r2SCAN+rVV10 gives the (100) surface of Y2MnAsO8 [I-4m2] (10.6 Å film) an ionization energy of 6.32 eV.
HSE06 hybrid DFT predicts that a two-dimensional crystal of SnS [Cmc21] (5 layers) has an ionization energy of 4.85 eV. When SnS (Pnma) is measured, the ionisation energy is 4.71 eV (single crystal, 300 K, XPS).
HSE06+D3 predicts that a two-dimensional crystal of TiP2O6F2 [P-3m1] (3 layers) has an ionization energy of 9.06 eV.
DFT (PBEsol) gives the (110) surface of Cd2BeO3 [Cmc21] (5.0 Å film) an ionization energy of 5.50 eV.